Computed values

Crystal, Symmetry, Functional, Remark, Result
Ta2TiC2, C2/c, r²SCAN, -, elastic shear modulus 105 GPa; Young's modulus (Y) 275 GPa; transverse contraction ratio 0.30; density 11.4 g/cm^3; bulk modulus of elasticity 232 GPa; Ranganathan–Ostoja-Starzewski anisotropy index 0.98
RuFeBa2O6, Fm-3m, r2SCAN+U, -, average atomic basin volume of barium from Bader analysis 20.4 Å3; average atomic basin volume of iron from Bader analysis 7.6 Å3; average atomic basin volume of ruthenium from Bader analysis 9.7 Å3; average atomic basin volume of oxygen from Bader analysis 11.8 Å3
Cs2Rb2RhO4, C2/m, r²SCAN, -, bulk modulus divided by modulus of rigidity 2.50; longitudinal acoustic velocity 3.14 km s⁻¹; shear-wave speed c_s 1.61 km s⁻¹; mean sound velocity v_m 1.80 km s⁻¹; Θ_D 188 K; minimal lattice thermal conductivity (k_min) 0.44 W/(m·K)
NpBiTl2O6, Fm-3m, r²SCAN, -, d_NN(Np–O) 2.02 angstrom; d_NN(Bi–O) 2.34 angstrom; d_NN(Tl–O) 3.09 angstrom
ordered Rb0.5Na0.5Hg2, P6/mmm, r²SCAN, -, width of the photon-energy range with hyperbolic dispersion 0.44 eV; mean imaginary dielectric constant ε₂ due to interband transitions at wavelengths of 800 to 2500 nm 4.9
Al2PdTi3C, Fd-3m, r²SCAN, -, imaginary part of the interband dielectric function at 3 eV 13; imaginary part of the interband dielectric function at 5 eV 9.1
In4Zn3AgBa2, P-4m2, r²SCAN, -, formation enthalpy -0.4 eV per atom
Sr3YIr8, R3m, r²SCAN, -, fractional change in magnetic moment per fractional change in volume 2.04; bulk modulus of elasticity 171 GPa
Ga3PtCa3, C2/m, r²SCAN, -, average atomic basin volume of calcium from Bader analysis 15.3 Å3; average atomic basin volume of platinum from Bader analysis 30.6 Å3; average atomic basin volume of gallium from Bader analysis 29.8 Å3
TaTi2ScN4, P2/m, r²SCAN, -, DOS(E_F) (with SOC) 0.38 per eV per atom; E_coh (SOC) 6.80 eV per atom
Ba3Ho2Cu2PtO10, C2/m, r2SCAN+U, 4f levels left out, E_hull 0.0 meV/atom; density 7.92 g/cm^3; net magnetic moment excluding 4f moments 0.00 μB per formula unit; energy of formation including the spin-orbit interaction -2.512 eV per atom
Cs6CaF8, R-3, HSE, -, theoretical band gap E_g 7.3 eV
VAlY3S7, P6_3, r²SCAN, -, electron density-of-states effective mass 2.7 m_0; conduction-band effective DOS at 300 K 1.1e+20 cm^-3; energy of the next same-spin conduction band above the lowest conduction band 0.04 eV; m_h* 2.3 m_0; hole density-of-states effective mass 4.7 m_0; N_V (300 K) 2.5e+20 cm^-3
VLi2NaSe4, I-42m, r2SCAN+rVV10, -, average atomic basin volume of sodium from Bader analysis 11.0 Å3; average atomic basin volume of lithium from Bader analysis 3.9 Å3; average atomic basin volume of vanadium from Bader analysis 10.8 Å3; average atomic basin volume of selenium from Bader analysis 41.9 Å3
C11H10CuN4O5, P-1, r2SCAN+rVV10, -, mean atomic volume 9 Å³/atom
NbRh, Pmma, r²SCAN, -, niobium 4d density of states at the Fermi energy per eV per niobium atom 1.02; rhodium 4d density of states at the Fermi energy per eV per rhodium atom 0.43
CaNa6O4, P6_3mc, r²SCAN, -, ΔE(VB1–VB2) 0.00 eV
Nb2TaSi2, P4/mbm, r²SCAN, -, DOS(E_F) (with SOC) 0.50 per eV per atom; E_coh (SOC) 6.60 eV per atom
SnPbK2Cl6, R3, r2SCAN+rVV10, -, mean Bader charge on potassium atoms 0.87 e; mean Bader charge on lead atoms 1.31 e; mean Bader charge on tin atoms 1.34 e; mean Bader charge on chlorine atoms -0.73 e
AuScSi, P-6m2, r²SCAN, -, incompressibility 125 GPa
Cu3K3As2, R-3m, r²SCAN, -, formation enthalpy -0.4 eV per atom
PtHgRb2Br6, Fm-3m, r2SCAN+rVV10, -, reflectivity at 450 nm 17 %; reflectivity at 550 nm 19 %; reflectivity at 633 nm 49 %; reflectivity at 650 nm 56 %
Cs3Pb2CdCl9, P-3m1, r2SCAN+rVV10, -, electron density-of-states effective mass 0.40 m_0; conduction-band effective DOS at 300 K 6.4e+18 cm^-3; spacing of the two lowest CBs 0.95 eV; m_h* 0.72 m_0; hole density-of-states effective mass 2.8 m_0; N_V (300 K) 1.2e+20 cm^-3
PuLa2S5, Pnma, r²SCAN, -, 3p-projected electron count per S site in the occupied bands 4.6; occupied S 3p band centre relative to the VBM -2.50 eV